Relaxed structures from a DFT study of the etch step (*Ge)(*Si)(*SiI)GeI → (*Ge)(*Si)GeI2 + *Si (I moving from its neighbour; once the site has reacted with 1 I2) on bare Si0.5Ge0.5(100), with buckled dimers (p(2×2))

They can include metastable forms, forms that only their symmetry keeps from distorting, and reference structures, such as a clean host or a free molecule. Many lattices were held, and may come from another functional. Learned potentials proposed many of the starting structures, and made any amorphous part.

A slab (28 Ge, 16 H, 2 I and 28 Si atoms), relaxed in r2SCAN+rVV10 with the first 32 atoms held:
74
Lattice="11.0667 0 0 0 11.0667 0 0 0 25" pbc="T T F"
H 3.598 0.842 6.015
H 9.121 0.841 6.005
H 4.704 1.916 6.021
H 10.257 1.954 6.036
H 0.807 3.582 6.037
H 6.372 3.599 6.016
H 1.93 4.685 6.029
H 7.483 4.721 6.046
H 9.133 6.326 6.044
H 3.584 6.371 6
H 4.724 7.489 6.036
H 10.237 7.505 6.044
H 0.831 9.102 6.049
H 6.342 9.119 6.042
H 1.928 10.234 6.016
H 7.467 10.225 6.018
Ge 2.767 0 6.959
Ge 8.3 0 6.959
Si 0 2.767 6.959
Ge 5.533 2.767 6.959
Ge 2.767 5.533 6.959
Si 8.3 5.533 6.959
Si 0 8.3 6.959
Si 5.533 8.3 6.959
Si 1.383 1.383 8.343
Ge 6.917 1.383 8.343
Si 4.15 4.15 8.343
Ge 9.683 4.15 8.343
Si 1.383 6.917 8.343
Si 6.917 6.917 8.343
Ge 4.15 9.683 8.343
Ge 9.683 9.683 8.343
Si 5.533 -0.001 9.728
Si 2.707 2.827 9.678
Si 0.054 5.515 9.702
Ge 5.546 5.516 9.729
Ge 2.767 8.261 9.747
Si 8.244 8.314 9.685
Ge 0.009 0.037 9.766
Ge 8.349 2.722 9.79
Ge 4.09 1.411 11.007
Ge 9.654 6.908 10.967
Si 6.956 4.142 11.07
Si 1.418 9.695 11.061
Si 9.738 1.389 11.242
Si 1.354 4.138 11.154
Ge 4.171 6.89 11.234
Ge 6.89 9.676 11.176
Ge 5.548 2.775 12.428
Si 8.315 5.517 12.353
Ge 0.016 8.294 12.362
Si 2.766 11.05 12.398
Ge 8.331 0.003 12.639
Si 0.034 2.763 12.603
Si 5.519 8.311 12.641
Ge 2.724 5.493 12.651
Si 6.967 6.824 13.808
Si 1.508 1.368 13.885
Ge 9.582 4.177 13.901
Si 9.751 9.604 13.91
Si 4.033 9.699 13.894
Ge 1.373 7.068 13.985
Ge 6.958 1.495 14.054
Ge 4.08 3.995 14.072
Si 0.75 10.378 14.644
Si 4.838 0.661 14.681
Si 6.219 4.783 14.697
Si 10.605 5.997 15.098
Ge 8.828 7.71 15.079
Ge 2.39 8.797 15.523
Ge 3.137 2.207 15.573
Ge 7.919 3.254 15.58
I 0.079 5.376 17.416
I 7.981 8.438 17.374

A slab (28 Ge, 16 H, 2 I and 28 Si atoms), relaxed in r2SCAN+rVV10 with the first 32 atoms held:
74
Lattice="11.0667 0 0 0 11.0667 0 0 0 25" pbc="T T F"
H 3.598 0.842 6.015
H 9.121 0.841 6.005
H 4.704 1.916 6.021
H 10.257 1.954 6.036
H 0.807 3.582 6.037
H 6.372 3.599 6.016
H 1.93 4.685 6.029
H 7.483 4.721 6.046
H 9.133 6.326 6.044
H 3.584 6.371 6
H 4.724 7.489 6.036
H 10.237 7.505 6.044
H 0.831 9.102 6.049
H 6.342 9.119 6.042
H 1.928 10.234 6.016
H 7.467 10.225 6.018
Ge 2.767 0 6.959
Ge 8.3 0 6.959
Si 0 2.767 6.959
Ge 5.533 2.767 6.959
Ge 2.767 5.533 6.959
Si 8.3 5.533 6.959
Si 0 8.3 6.959
Si 5.533 8.3 6.959
Si 1.383 1.383 8.343
Ge 6.917 1.383 8.343
Si 4.15 4.15 8.343
Ge 9.683 4.15 8.343
Si 1.383 6.917 8.343
Si 6.917 6.917 8.343
Ge 4.15 9.683 8.343
Ge 9.683 9.683 8.343
Si 2.713 2.822 9.673
Si 0.045 5.525 9.705
Ge 5.537 5.527 9.727
Ge 2.773 8.255 9.75
Si 8.243 8.317 9.687
Si 5.54 11.055 9.716
Ge 0.015 0.028 9.774
Ge 8.348 2.725 9.789
Ge 4.094 1.386 10.985
Ge 9.646 6.915 10.987
Si 1.361 4.15 11.135
Si 6.947 4.15 11.052
Si 1.424 9.677 11.073
Si 9.734 1.389 11.241
Ge 6.886 9.677 11.175
Ge 4.178 6.903 11.253
Ge 5.505 2.797 12.363
Si 8.236 5.574 12.353
Ge 11.048 8.324 12.414
Si 2.763 11.056 12.394
Si 0.058 2.762 12.57
Ge 8.357 11.04 12.638
Ge 2.724 5.484 12.65
Si 5.544 8.315 12.67
Ge 9.662 4.263 13.823
Si 1.501 1.363 13.873
Ge 6.873 1.44 13.946
Si 7.038 6.908 13.883
Si 4.032 9.706 13.895
Ge 4.141 3.994 13.997
Ge 1.435 7.073 14.047
Si 9.659 9.539 14.01
Si 0.654 10.397 14.637
Si 4.751 0.691 14.685
Si 10.353 6.369 14.713
Ge 7.742 3.418 15.119
Si 5.972 5.151 15.058
Ge 8.627 7.889 15.522
Ge 2.371 8.87 15.532
Ge 3.109 2.28 15.554
I 5.377 5.842 17.345
I 8.49 2.777 17.469

A slab (28 Ge, 16 H, 2 I and 28 Si atoms), relaxed in r2SCAN+rVV10 with the first 32 atoms held:
74
Lattice="11.0667 0 0 0 11.0667 0 0 0 25" pbc="T T F"
H 3.598 0.842 6.015
H 9.121 0.841 6.005
H 4.704 1.916 6.021
H 10.257 1.954 6.036
H 0.807 3.582 6.037
H 6.372 3.599 6.016
H 1.93 4.685 6.029
H 7.483 4.721 6.046
H 9.133 6.326 6.044
H 3.584 6.371 6
H 4.724 7.489 6.036
H 10.237 7.505 6.044
H 0.831 9.102 6.049
H 6.342 9.119 6.042
H 1.928 10.234 6.016
H 7.467 10.225 6.018
Ge 2.767 0 6.959
Ge 8.3 0 6.959
Si 0 2.767 6.959
Ge 5.533 2.767 6.959
Ge 2.767 5.533 6.959
Si 8.3 5.533 6.959
Si 0 8.3 6.959
Si 5.533 8.3 6.959
Si 1.383 1.383 8.343
Ge 6.917 1.383 8.343
Si 4.15 4.15 8.343
Ge 9.683 4.15 8.343
Si 1.383 6.917 8.343
Si 6.917 6.917 8.343
Ge 4.15 9.683 8.343
Ge 9.683 9.683 8.343
Si 2.712 2.823 9.671
Si 0.047 5.517 9.7
Ge 5.551 5.513 9.733
Ge 2.768 8.26 9.743
Si 8.249 8.313 9.689
Si 5.542 11.06 9.722
Ge 11.065 0.043 9.765
Ge 8.35 2.72 9.797
Ge 4.104 1.409 10.991
Ge 9.652 6.9 10.981
Si 1.409 9.691 11.042
Si 1.348 4.132 11.134
Si 6.963 4.141 11.084
Ge 4.183 6.905 11.23
Ge 6.904 9.688 11.176
Si 9.729 1.386 11.261
Si 2.734 0.015 12.348
Ge 5.537 2.778 12.431
Si 8.283 5.548 12.391
Ge 11.023 8.35 12.359
Si 0.049 2.766 12.599
Ge 2.743 5.47 12.611
Si 5.559 8.298 12.637
Ge 8.344 11.047 12.676
Si 4.111 9.794 13.793
Si 1.502 1.337 13.855
Ge 9.594 4.162 13.923
Si 7.038 6.909 13.891
Ge 1.338 6.992 13.934
Si 9.7 9.517 13.962
Ge 6.973 1.511 14.064
Ge 4.084 4.012 14.071
Si 4.824 0.758 14.693
Si 6.2 4.874 14.683
Si 10.288 6.287 14.71
Si 0.419 10.647 15.011
Ge 2.244 8.966 15.079
Ge 8.649 7.899 15.521
Ge 3.08 2.243 15.559
Ge 7.88 3.3 15.587
I 10.885 0.275 17.3
I 3.036 8.337 17.421

A slab (28 Ge, 16 H, 2 I and 28 Si atoms), relaxed in r2SCAN+rVV10 with the first 32 atoms held:
74
Lattice="11.0667 0 0 0 11.0667 0 0 0 25" pbc="T T F"
H 3.598 0.842 6.015
H 9.121 0.841 6.005
H 4.704 1.916 6.021
H 10.257 1.954 6.036
H 0.807 3.582 6.037
H 6.372 3.599 6.016
H 1.93 4.685 6.029
H 7.483 4.721 6.046
H 9.133 6.326 6.044
H 3.584 6.371 6
H 4.724 7.489 6.036
H 10.237 7.505 6.044
H 0.831 9.102 6.049
H 6.342 9.119 6.042
H 1.928 10.234 6.016
H 7.467 10.225 6.018
Ge 2.767 0 6.959
Ge 8.3 0 6.959
Si 0 2.767 6.959
Ge 5.533 2.767 6.959
Ge 2.767 5.533 6.959
Si 8.3 5.533 6.959
Si 0 8.3 6.959
Si 5.533 8.3 6.959
Si 1.383 1.383 8.343
Ge 6.917 1.383 8.343
Si 4.15 4.15 8.343
Ge 9.683 4.15 8.343
Si 1.383 6.917 8.343
Si 6.917 6.917 8.343
Ge 4.15 9.683 8.343
Ge 9.683 9.683 8.343
Si 2.714 2.81 9.674
Si 0.052 5.52 9.702
Ge 5.549 5.516 9.736
Ge 2.769 8.263 9.743
Si 8.261 8.307 9.695
Si 5.541 11.049 9.717
Ge 11.058 0.052 9.763
Ge 8.346 2.727 9.795
Ge 4.117 1.394 10.998
Ge 9.658 6.881 11.01
Si 1.409 9.704 11.033
Si 1.349 4.13 11.125
Si 6.957 4.14 11.084
Ge 4.178 6.91 11.236
Ge 6.906 9.686 11.167
Si 9.722 1.397 11.261
Si 2.709 0.017 12.37
Ge 5.511 2.791 12.414
Si 8.26 5.548 12.409
Ge 11.029 8.395 12.378
Si 0.03 2.796 12.597
Ge 2.765 5.437 12.603
Si 5.59 8.278 12.638
Ge 8.306 0.011 12.665
Si 4.167 9.782 13.809
Si 1.497 1.395 13.858
Si 7.027 6.868 13.904
Ge 4.177 4.028 14.026
Ge 9.538 4.134 13.952
Ge 1.309 6.883 13.957
Si 9.655 9.557 13.955
Ge 6.945 1.55 14.059
Si 4.786 0.801 14.663
Si 10.191 6.292 14.674
Ge 2.116 9.015 14.707
Si 0.363 10.717 14.973
Si 6.053 5.079 15.099
Ge 3.088 2.309 15.526
Ge 8.616 7.931 15.49
Ge 7.82 3.315 15.639
I 5.2 6.043 17.242
I 11.063 0.107 17.367

A slab (28 Ge, 16 H, 2 I and 28 Si atoms), relaxed in r2SCAN+rVV10 with the first 32 atoms held:
74
Lattice="11.0667 0 0 0 11.0667 0 0 0 25" pbc="T T F"
H 3.598 0.842 6.015
H 9.121 0.841 6.006
H 4.704 1.916 6.021
H 10.257 1.954 6.036
H 0.807 3.582 6.037
H 6.372 3.599 6.017
H 1.93 4.685 6.029
H 7.483 4.721 6.046
H 9.133 6.326 6.044
H 3.584 6.371 6
H 4.724 7.488 6.036
H 10.237 7.505 6.044
H 0.831 9.102 6.049
H 6.342 9.119 6.042
H 1.928 10.234 6.017
H 7.467 10.225 6.018
Ge 2.767 0 6.959
Ge 8.3 0 6.959
Si 0 2.767 6.959
Ge 5.533 2.767 6.959
Ge 2.767 5.533 6.959
Si 8.3 5.533 6.959
Si 0 8.3 6.959
Si 5.533 8.3 6.959
Si 1.383 1.383 8.343
Ge 6.917 1.383 8.343
Si 4.15 4.15 8.343
Ge 9.683 4.15 8.343
Si 1.383 6.917 8.343
Si 6.917 6.917 8.343
Ge 4.15 9.683 8.343
Ge 9.683 9.683 8.343
Si 2.713 2.82 9.67
Si 0.046 5.531 9.704
Ge 5.551 5.512 9.736
Ge 2.773 8.255 9.746
Si 8.249 8.314 9.691
Si 5.536 11.052 9.714
Ge 0.001 0.039 9.768
Ge 8.347 2.724 9.794
Ge 4.109 1.4 10.987
Ge 9.634 6.895 11.001
Si 1.412 9.684 11.046
Si 1.357 4.15 11.123
Si 6.953 4.131 11.086
Ge 4.184 6.904 11.241
Ge 6.89 9.681 11.167
Si 9.73 1.392 11.251
Ge 5.5 2.78 12.416
Si 8.253 5.552 12.399
Ge 11.058 8.337 12.396
Si 2.743 11.059 12.359
Ge 8.302 0.013 12.647
Si 0.029 2.81 12.571
Ge 2.765 5.448 12.625
Si 5.58 8.281 12.653
Si 1.514 1.429 13.826
Si 4.152 9.795 13.808
Ge 9.566 4.167 13.921
Si 7.016 6.853 13.906
Ge 4.177 4.02 14.035
Ge 1.35 6.937 13.981
Si 9.588 9.52 13.959
Ge 6.977 1.56 14.053
Si 0.485 10.562 14.559
Si 4.846 0.778 14.673
Si 10.269 6.282 14.706
Ge 2.247 8.966 15.025
Si 6.078 5.042 15.102
Ge 3.119 2.279 15.542
Ge 8.613 7.877 15.519
Ge 7.871 3.316 15.617
I 5.318 5.927 17.301
I 2.387 9.016 17.57
